r²SCAN run on Au3CuTi4 (No. 25), neutral V_{Cu} finished: change in total supercell magnetisation on introducing a vacancy = 1.5 Bohr magnetons
r²SCAN run on Rh2O3(II)-type In2O3, (0 0 1) face finished: surface energy per unit area = 1.5 J m⁻²
r2SCAN+U run on Nb2Mn4O9 (No. 165) finished: crystal density = 5.20 g/cc, energy above the convex hull of competing phases = -29 meV/atom; vs measured: density = 5.19 g/cm³ (298 K, X-ray density)
r2SCAN+U run on CoZr4As6O24 (No. 2) (remark: the magnetic order is undecided) finished: magnetization M = 0.1 μ_B/atom
r²SCAN run on Pb2Ag3Ge3P6 (No. 217), (1 1 0) face (remark: may be polar) finished: surface energy per unit area = 0.8 J m⁻²
GGA-PBEsol run on Rh7Mg4Ge6 (No. 229) finished: cell volume per atom = 15 Å³ per atom
r²SCAN run on Cd3PbSi2O9 (No. 14) finished: modulus of rigidity = 53 GPa, modulus of elasticity = 139 GPa
r²SCAN run on TaHf3Mg5La7O24 (No. 1), (1 0 0) face finished: surface energy per unit area = 1.4 J m⁻²
r²SCAN run on Sn2CuPd6 (No. 136) finished: cell volume per atom = 16 Å³ per atom
r²SCAN run on ThNiGe (P4/nmm) (remark: the magnetic order is undecided) finished: largest atomic magnetic moment = 0.09 Bohr magnetons, saturation magnetisation μ_0M_s = 0.06 T, spin polarization ratio at the Fermi energy (absolute value) = 9 %
r2SCAN+rVV10, against HSE06's band edges run on Be3ZnSe4 (No. 121), Li_{Be} finished: acceptor transition level of the dopant relative to the valence-band maximum = 0.45 eV, depth of the deepest CTL from the closest band edge = 0.45 eV
optB86b-vdW run on Ca4Sb2Se3Cl2 (No. 166) finished: cell volume per atom = 28 Å³ per atom